Calculated properties

When a (100)-oriented surface of TiVW (P4/nmm) (6.2-Å-thick slab) is calculated with LDA, the workfunction is 3.37 eV.